At the RPBE//rev-vdW-DF2 level, the dissociation of adsorbed TaNCl2 into adsorbed TaCl2 and adsorbed N on the N-terminated (10-11) surface of ε-TaN (remark: the saddle has no imaginary mode on a rigid slab) shows an activation energy (E_a) relative to the adsorbed reactant state of 1.59 eV.

At the r2SCAN+rVV10//rev-vdW-DF2 level, the reaction Ru(dmbd)* → Ru* + dmbd* on Al-terminated RuAl(100) (dmbd: 2,3-dimethylbutadiene) (remark: the same calculation in rev-vdW-DF2 missed its lab check; DFT didn't follow the whole path) shows an activation energy (E_a) relative to the adsorbed reactant state of 1.59 eV.

At the RPBE//rev-vdW-DF2 level, the surface reaction CHCC(ad) → CH(ad) + C2(ad) on Si-terminated TiSi2(021) (C49 phase, axis order a < c < b) shows an activation energy (E_a) relative to the adsorbed reactant state of 1.60 eV.

According to RPBE//rev-vdW-DF2, the reaction cyclo[C(CH2CH3)CH(O)CHCHCHCH]* → cyclo[C(CH2CH2)CH(O)CHCHCHCH]* + H* on Ru(10-15) has an activation energy (E_a) relative to the adsorbed reactant state of 0.63 eV.

At the RPBE//rev-vdW-DF2 level, the elementary step *SiOC(CH3)(CHC(CH3)(O)) → *acac + *Si over Mo(110) (acac: acetylacetonate) (remark: the saddle has no imaginary mode on a rigid slab; the top lies below the separated reactants or products) shows an activation energy (E_a) relative to the adsorbed reactant state of -0.16 eV.

At the r2SCAN+rVV10//rev-vdW-DF2 level, the reaction Rh(cod)(Cp)* → Rh(cyclo[CH2CH2CHCHCH2CHCHCH])(Cp)* + H* on Rh(111) precovered with 10.2 H per nm² (1.57 nm² cell, cod: 1,5-cyclooctadiene) (remark: the same calculation in rev-vdW-DF2 missed its lab check on clean surfaces' barriers; the slab's lower magnetic state isn't used) shows an activation energy (E_a) relative to the adsorbed reactant state of 0.88 eV and a change in transition-state energy from the clean surface, with both energies relative to the gas of 0.15 eV.

According to optB88-vdW//rev-vdW-DF2, CH2CCH(a) → CHCCH(a) + H(a) on the Si-terminated (10-12) face of TaSi2 (remark: the same calculation in rev-vdW-DF2 missed its lab check; the surface itself rearranges) has an activation energy (E_a) relative to the adsorbed reactant state of 0.85 eV.

At the rev-vdW-DF2 level, the surface reaction Ti(NH2)Br4_ads → Ti(NH2)Br3_ads + Br_ads on TiN(100), N/Ti termination (remark: this method missed its lab check) shows an activation energy (E_a) relative to the adsorbed reactant state of 0.49 eV.

At the optB88-vdW//rev-vdW-DF2 level, Al(CH3)BrCl* → AlBrCl* + CH3* on Al-terminated Al3Ti(110) (remark: the same calculation in rev-vdW-DF2 missed its lab check) shows an activation energy (E_a) relative to the adsorbed reactant state of 0.35 eV and an apparent activation energy relative to the gas-phase reactant of -1.45 eV.

According to optB88-vdW//rev-vdW-DF2, the reaction Ru(tmm)(CO)3* → Ru(CH2C(CH)CH2)(CO)3* + H* on Ru/Si-terminated CsCl-type RuSi(110) (tmm: trimethylenemethane) (remark: the same calculation in rev-vdW-DF2 missed its lab check; the barrier may be too low, as DFT didn't follow the whole path) has an activation energy (E_a) relative to the adsorbed reactant state of 1.00 eV and an apparent activation energy relative to the gas-phase reactant of 0.44 eV.

At the RPBE//rev-vdW-DF2 level, the elementary step CH2OH* → CHOH* + H* on the Si-terminated (011) surface of IrSi (axes b < a < c) shows an activation energy (E_a) relative to the adsorbed reactant state of 0.52 eV.

At the RPBE//rev-vdW-DF2 level, SiFI(a) → SiF(a) + I(a) on the Si-terminated (112) face of the tetragonal polymorph of WSi2 (remark: the saddle is mainly another motion than the bond's breaking) shows an activation energy (E_a) relative to the adsorbed reactant state of 0.08 eV.